YGa2 (Cmcm), on the lattice of ScGa2 by HSE06 -> average DOS within approximately ±0.2 eV of the Fermi level 0.403 states/eV per atom
MgTi5 (P-6m2) by HSE06 -> average DOS within approximately ±0.2 eV of the Fermi level 0.531 states/eV per atom
Zn₄Al (C2/m, no. 12) by r2SCAN -> average DOS within approximately ±0.2 eV of the Fermi level 0.267 states/eV per atom
Hf3Sn (P63/mmc) by optB88-vdW -> average DOS within approximately ±0.2 eV of the Fermi level 0.782 states/eV per atom
MgVPd₂ (P4/mmm, no. 123) by WC -> average DOS within approximately ±0.2 eV of the Fermi level 0.747 states/eV per atom
LuRuIrGa₂ (I-4m2, no. 119) by r2SCAN+SOC -> average DOS within approximately ±0.2 eV of the Fermi level 0.325 states/eV per atom
Ti₂Nb₄C₃ (P-3m1, no. 164) by r2SCAN -> average DOS within approximately ±0.2 eV of the Fermi level 0.818 states/eV per atom
MgAuPtAl (F-43m, no. 216), in the unit cell of MgRhPtAl by OFR2 -> average DOS within approximately ±0.2 eV of the Fermi level 0.262 states/eV per atom, avg. Fermi velocity vF 12.01 10⁵ m/s